direct CN dissociation (CN* → C* + N*) on N-covered Rh(111) with 6.0 N adatoms per nm² before reaction, cell cross-section 1.01 nm^2 / harmonic transition-state theory on r2SCAN+rVV10//rev-vdW-DF2 (remark: the same calculation in rev-vdW-DF2 missed its lab check on clean surfaces' barriers; the layer has a lower arrangement that the search missed; the slab's lower magnetic state isn't used) / log10(k<sub>1</sub>/s⁻¹), forward step, T = 200 °C -12.7 / log10(k<sub>1</sub>/s⁻¹), forward step, T = 300 °C -8.4 / log10(k<sub>1</sub>/s⁻¹), forward step, T = 400 °C -5.4
Langmuir–Hinshelwood step cyclo[CH(O)CH<sub>2</sub>CH<sub>2</sub>CHCHCH<sub>2</sub>CH<sub>2</sub>CH](a) + O(a) → cyclo[CCH<sub>2</sub>CH<sub>2</sub>CH(O)CHCH<sub>2</sub>CH<sub>2</sub>CH](a) + OH(a) over Ru(0001) / harmonic transition-state theory on rev-vdW-DF2 (remark: this method missed its lab check on barriers) / log10 of the forward rate constant in s⁻¹ at 200 °C, per site at unit coverages 1.4 / log10 of the forward rate constant in s⁻¹ at 300 °C, per site at unit coverages 3.5 / log10 of the forward rate constant in s⁻¹ at 400 °C, per site at unit coverages 5.0 / log10 of the reverse reaction rate per site in s⁻¹ at unit coverages and 300 °C 5.2